We ran HSE06 ΔSCF on r²SCAN+rVV10 geometries on a Ga atom (in C2H7GaNO; bonded to O and N, and to 2 O of the surface) of the adsorbed product of the step O-Ga(NMe2)2* + H2O → O-Ga(NMe2)(OH)* + HNMe2 (earlier: Ga(NMe2)3 monomer binds at O-H and loses NMe2 as HNMe2) on hydroxylated wurtzite ZnO(0001), with 5.6 bridging OH per nm² (coverage 0.92 per nm²) (remark: its lab check passed, but had no case like this; the slab has an unscreened polarization field; the slab's own field lowers the top's lines by roughly 0.2 eV against the substrate's; its calibration, in a metal, may not carry over; the product may have lower forms) and found that its core-level Ga 2p3/2 binding energy (from the vacuum level of the adsorbate-free surface, calibrated to one measured line) is 1119.91 eV. When an intermediate of the gas-phase ligand exchange ReF6 + AlCl3 → ReClF5 + AlCl2F (doublet, with both the old and the new bonds) is calculated with r²SCAN-D4//ωB97X-D3(BJ) (remark: not checked against measurements; strong spin-orbit coupling is left out), the enthalpy at 298 K relative to the separated reactants is -32.7 kJ/mol. When Al(C2H5)3 adsorbed on Al-terminated Al3Ta(110) precovered with 15.1 F per nm² (1.4 nm² cell) is calculated with rev-vdW-DF2 (remark: this method missed its lab check on clean surfaces; the surface itself rearranges; the layer has a lower arrangement that the search missed; the search may have missed a lower arrangement of the layer; may include a further rebuilding of the surface), the adsorption energy (negative if bound) is -1.01 eV. We ran hybrid DFT (HSE06) on (C_O + H) near the a-SiO<sub>2</sub>/a-InGaZnO<sub>4</sub> interface (model 2) (3.4 Å into the amorphous InGaZnO4 from interface 2) (remark: one site in one model; this method missed its lab check) and found that its isotropic C-13 hyperfine coupling of the atom with the most spin (charge state 0) is 71.0 MHz. When a gallium vacancy neighboring an oxygen substitutional on arsenic in zincblende GaAs (net spin 2 μB at charge 0 and 1 μB at charge -1) is calculated with HISS (remark: such values missed their lab check), the relaxation energy (charge 0, from the geometry of charge -1) is 0.22 eV, the Huang Rhys factor (charge 0, from the geometry of charge -1) is 24, the effective phonon energy (charge 0, along the 0/-1 configuration coordinate) is 9 meV, the relaxation energy (charge -1, from the geometry of charge 0) is 0.27 eV, the Huang Rhys factor (charge -1, from the geometry of charge 0) is 20 and the effective phonon energy (charge -1, along the 0/-1 configuration coordinate) is 13 meV. When a substitutional tungsten dopant in Ru (P6<sub>3</sub>/mmc) (96-site supercell) is calculated with DFT (r2SCAN), the magnetic moment of W is 0.00 μB. We ran transition-state theory with Eckart tunneling on PBE0-D3(BJ)//ωB97X-D3(BJ) on the gas-phase ligand metathesis Sn(N(CH<sub>3</sub>)<sub>2</sub>)4 + Al(CH<sub>3</sub>)<sub>3</sub> → Sn(N(CH<sub>3</sub>)<sub>2</sub>)3(CH<sub>3</sub>) + Al(N(CH<sub>3</sub>)<sub>2</sub>)(CH<sub>3</sub>)<sub>2</sub> (remark: not checked against measurements; overstated, as the saddle lies below the reactants) and found that its log10 of the rate constant in cm³ molecule⁻¹ s⁻¹ (100 °C, high-pressure limit) is -9.9, its log10 of the rate constant in cm³ molecule⁻¹ s⁻¹ (200 °C, high-pressure limit) is -10.9, its log10 of the rate constant in cm³ molecule⁻¹ s⁻¹ (300 °C, high-pressure limit) is -11.7 and its log10 of the rate constant in cm³ molecule⁻¹ s⁻¹ (400 °C, high-pressure limit) is -12.2. We ran RPBE ΔSCF on r²SCAN+rVV10 geometries on a surface Al atom (bonded to 6 Al, and to 2 Co of the adsorbate; 0.7 Å above the adsorbate-free surface's top heavy atom) beside the adsorbed product of the step CCTBA → CO* + C11H10Co2O5* (CCTBA dissociates at its Co-C bond) on clean Al(111) surface (coverage 0.91 per nm²) (remark: its lab check passed, but had no case like this; the product may have lower forms) and found that its core-level Al 2p3/2 binding energy (from the Fermi level, calibrated to one measured line) is 72.98 eV and its core-level Al 2p3/2 binding-energy shift (relative to the substrate's own line) is 0.33 eV. When a Zn atom (bonded to 4 O at 1.88 to 2.40 Å) in amorphous ternary oxide containing gallium and zinc in a mole ratio of 1 to 2 (defect-free, quenched sample 4) is calculated with r²SCAN with semicore states (remark: such values missed their lab check; a learned potential made the glass), the quadrupole coupling C_Q of ⁶⁷Zn is 49.5 MHz. We ran r²SCAN+rVV10 with HSE06 band edges on interstitial Fe in Al4Sb3As (P-43m) (an ordered alloy) (remark: a lower state may be missing; spin-orbit coupling matters here, and is left out; less sure for a partly filled d or f shell) and found that its transition level above valence band (+1/0) is 1.15 eV and its transition level below conduction band (+1/0) is 0.28 eV. When gaseous ScCl3(py) (name: trichloro(pyridine)scandium) is calculated with PBE0-D3(BJ)//ωB97X-D3(BJ) (remark: not checked against measurements), the vertical ionization energy is 10.07 eV, the adiabatic ionization energy is 9.53 eV, the vertical electron affinity is 1.11 eV, the adiabatic electron affinity is 1.56 eV and the anion vertical detachment energy is 1.90 eV. When the etch step FNO(g) → F (held as an anion, near the surface but with no covalent bond to it) + NO (near the surface, with no covalent bond to it), with none of the surface's bonds parted, where the NO is held as a cation (the first reaction of FNO near the Si-Si back bond of (*Si)2(*SiCl)SiCl) on Cl-Si(100) surface (2×1, 1 Cl on each dimer atom) (1.18 nm² cell) is calculated with transition-state theory on HSE06-D3(BJ)//r²SCAN+rVV10 (remark: r2SCAN+rVV10 missed its lab check on barriers; a lower path may exist; another bond may react more easily; the saddle may be that of another motion), the log10 of the rate of crossing the barrier in s⁻¹ (from the gas at 1 Torr, per free site, 25 °C) is -0.5, the log10 of the rate of crossing the barrier in s⁻¹ (from the gas at 1 Torr, per free site, 250 °C) is 0.5 and the log10 of the rate of crossing the barrier in s⁻¹ (from the gas at 1 Torr, per free site, 600 °C) is 1.2.